{"formula": "NiPt", "sg": "R-3m", "xc": "MACE-MPA-0 (machine-learned potential)", "relative energy vs. the P2 polymorph [meV/atom]": 7.36}